DFT results

| Formula | Symmetry | System | Functional | Remark | Result |
|---|---|---|---|---|---|
| ordered Zr$_{0.5}$Ti$_{0.5}$Fe | #123 | (110) surface plane, 10.7 Å thick | GGA-PBEsol | - | density of states within about 0.2 eV of the Fermi energy 0.857 states/eV per atom; spin polarization P close to the Fermi level -31.29 %; maximum site-projected spin moment 0.826 μB |
| Mg$_5$Rh$_4$Pt | #123 | (110) surface plane, 8.7 Å thick | OFR2 | - | density of states within about 0.2 eV of the Fermi energy 0.683 states/eV per atom |
| YSc$_2$PtGa$_3$Ge$_2$ | #38 | (010) surface plane, 5.9 Å thick | r²SCAN | - | density of states within about 0.2 eV of the Fermi energy 0.341 states/eV per atom |
| Ca$_2$MnN$_3$ | #2 | (001) surface plane, 17.3 Å thick | GGA-PBEsol | - | density of states within about 0.2 eV of the Fermi energy 0.359 states/eV per atom; spin polarization P close to the Fermi level 28.88 %; maximum site-projected spin moment 0.697 μB |
| HfTaSi | - | (001) slab, roughly 7 angstroms thick, using the ordered phase's crystallographic axes | GGA-PBEsol | - | density of states within about 0.2 eV of the Fermi energy 0.594 states/eV per atom |
| Ni$_6$Zn$_8$Ga | #148 | (0001) surface plane, 9.7 Å thick | r²SCAN+rVV10 | - | density of states within about 0.2 eV of the Fermi energy 0.593 states/eV per atom |
| Y$_3$PdCu$_2$ | #123 | (110) surface plane, 7.3 Å thick | r²SCAN | - | density of states within about 0.2 eV of the Fermi energy 0.785 states/eV per atom |
| Ti$_4$C$_2$SSe | #187 | - | GGA-PBEsol | - | density of states within about 0.2 eV of the Fermi energy 0.266 states/eV per atom; VRH shear modulus G 138.4 GPa; Young's modulus E in the Hill approximation 332.8 GPa; elastic stiffness c11 343.3 GPa; elastic stiffness c12 96.98 GPa; elastic stiffness c13 109.2 GPa |
| LuIrSn | #189 | (10$\bar{1}$0) surface plane, 12.9 Å thick | GGA-PBEsol | doubtful | density of states within about 0.2 eV of the Fermi energy 0.613 states/eV per atom |
| full-Heusler ScPd$_2$Pb | - | (110) surface plane, 9.3 Å thick | r²SCAN | - | density of states within about 0.2 eV of the Fermi energy 0.568 states/eV per atom |
| LaPdSn | P-62m | (10-10) surface, 19.7 Å film | HISS | - | density of states within about 0.2 eV of the Fermi energy 0.354 states/eV per atom |
| TiVAl$_2$ | - | (100) slab, ~8 Å thick ({110} of the parent tetragonal lattice) | GGA-PBEsol | - | density of states within about 0.2 eV of the Fermi energy 0.748 states/eV per atom |
| Ir$_2$PdGa$_3$ | #123 | (101) surface plane, 8.4 Å thick | r²SCAN+SOC | - | density of states within about 0.2 eV of the Fermi energy 0.387 states/eV per atom |
| BaAgZn$_2$ | #160 | (11$\bar{2}$0) surface plane, 9.0 Å thick | r²SCAN+SOC | - | density of states within about 0.2 eV of the Fermi energy 0.745 states/eV per atom |
| Ti5CrN6 | C2/m | (010) surface, 4.4 Å film | r²SCAN | not the ground state | density of states within about 0.2 eV of the Fermi energy 0.392 states/eV per atom; maximum site-projected spin moment 2.173 μB |
| Mg$_3$TiRh$_4$ | #166 | (11$\bar{2}$0) surface plane, 8.7 Å thick | HSE | - | density of states within about 0.2 eV of the Fermi energy 0.322 states/eV per atom |
| SrLaO4 | Cm | (010) surface, 8.1 Å film | BLYP | - | density of states within about 0.2 eV of the Fermi energy 1.175 states/eV per atom |
| Ta$_2$NbAsP$_2$ | #38 | - | GGA-PBEsol | - | density of states within about 0.2 eV of the Fermi energy 0.172 states/eV per atom |
| BaCu$_4$As$_2$ | #166 | - | WC | - | density of states within about 0.2 eV of the Fermi energy 0.292 states/eV per atom |
| CuAlGe | F-43m | (110) surface, 4.1 Å film | TM | - | density of states within about 0.2 eV of the Fermi energy 0.273 states/eV per atom |
| Ni2CuSb | Fm-3m | (110) surface, 4.2 Å film | GGA-PBEsol | - | density of states within about 0.2 eV of the Fermi energy 0.876 states/eV per atom |
| YScAgZn | #216 | (110) surface plane, 9.8 Å thick | LDA | - | density of states within about 0.2 eV of the Fermi energy 0.923 states/eV per atom |
| Mg$_3$Sc$_4$Al | #123 | - | r²SCAN | - | density of states within about 0.2 eV of the Fermi energy 0.864 states/eV per atom |
| Nb3N | Pnma | (100) surface, 8.2 Å film | GGA-PBEsol | - | density of states within about 0.2 eV of the Fermi energy 0.643 states/eV per atom |